Computed values

fluorite-type SnO2 in Fm-3m by r2SCAN+rVV10 => ρ 7.75 g cm⁻³, cohesive energy of the solid 4.75 eV per atom [experiment: SnO2 (P42/mnm): density = 7 g/cm³ (288 to 298 K), cohesive energy = 4.76 eV per atom (heats of formation)]
Cu₃O₄Zn in #2 by r2SCAN => formation enthalpy -0.95 eV per atom